First-principles data

TiZr₃Se₈ [R-3m], sheet, number of layers: 1; HSE06+D3; electron affinity (EA) 5.18 eV
Pb₃S₂I₂ (110) [C2/m], 12.3 Å thin film; HISS+SOC; electron affinity (EA) 3.84 eV
CdZn4Se4Te [I-4m2], (100) surface, 4.1 Å film; mBEEF; electron affinity (EA) 3.50 eV
NiS2 [P21/c], sheet, 2 layers; rVV10; electron affinity (EA) 4.75 eV
VGeO4 [I41md], (110) surface, 6.6 Å film; r2SCAN; electron affinity (EA) 5.70 eV
Sb₂STe₂ [P2/m], sheet, number of layers: 1; SG4; electron affinity (EA) 4.60 eV
B2NP [Pmn21], (100) surface, 12.9 Å film; HISS; electron affinity (EA) 3.42 eV
BeGeAs2 [I-42d], (110) surface, 7.6 Å film; r2SCAN; electron affinity (EA) 4.71 eV
K2UF6 [P-62m], (10-10) surface, 5.7 Å film; r2SCAN; electron affinity (EA) 2.70 eV
NbS₂H [R3m], sheet, 3-layer stack; r2SCAN (remark: doubtful); electron affinity (EA) 4.32 eV
ZnO (zinc oxide) [I4cm], (110) slab, 9.0 Å thin film; PBEsol; electron affinity (EA) 4.64 eV [experiment: ZnO (P63mc): electron affinity = 4.3 eV (quoted as conduction band energy)]
PbClBr [Pnma], (110) surface, 7.8 Å film; BLYP; electron affinity (EA) 3.23 eV
CsIrS2 [P63/mmc], (11-20) surface, 9.4 Å film; PBEsol; electron affinity (EA) 2.60 eV
BiAgBaSe₃ (010) [P2₁/m], 6.4 Å thin film; r2SCAN; electron affinity (EA) 3.49 eV
ZrKSe₂F (010) [P2₁/m], 7.7 Å thin film; LDA; electron affinity (EA) 3.61 eV
Al2CS [I-42d], (110) surface, 10.6 Å film; HSE06; electron affinity (EA) 3.52 eV